Computed values

compound & system & functional & remark & result \\
\hline
bare Cu(110) & reaction H2O → OH* + H* (dissociative adsorption), 1.08 nm² cell & rev-vdW-DF2//r2SCAN+rVV10 & not checked against measurements & binding energy before reaction (negative if bound) -0.47 eV; product energy referenced to the separated reactants -0.49 eV; reaction energy ΔE, separated reactants → product, at the most favorable site found -0.54 eV \\
chlorine incorporated in place of oxygen in an amorphous oxide of In, Ga and Zn in the atomic ratio 2:3:1 & - & DD-PBE0 & a learned potential made the glass; not checked against measurements; a lower hop is often missed; one hop doesn't show how mobile it is; the sites that gave a value needn't be typical & site-to-site standard deviation of the lowest single-hop migration barrier of Cl in charge state +1 0.39 eV \\
amorphous In-Ga-Zn oxide (In:Ga:Zn = 3:2:1) & O atom (neighbours In at 2.02 Å (which has 4 O), In at 2.07 Å (5 O), In at 2.19 Å (5 O); 2.58 Å from the defect) at an O vacancy (charge +2; the missing O was bonded to 4 In; nearest metals In at 2.3 Å, In at 2.5 Å, In at 2.6 Å, In at 2.9 Å and In at 3.2 Å) & DFT-r2SCAN & not checked against measurements; a learned potential made the glass; without the cell's charged background, about 0.2 eV higher per unit of positive charge; with the core hole its sign may differ & initial-state oxygen 1s core-electron binding energy minus its mean value in the film without defects 0.66 eV; initial-state O 1s core-level binding energy shift relative to the same atom in the defect-free structure 1.14 eV \\
HfBr4 adsorbed on Hf/N-terminated HfN(100) & - & RPBE//rev-vdW-DF2 & the same calculation in rev-vdW-DF2 missed its lab check & E$_{ads}$ (negative if bound) -2.61 eV; formation energy (reference species: Hf(s), HBr(g), H$_2$(g)) -8.12 eV \\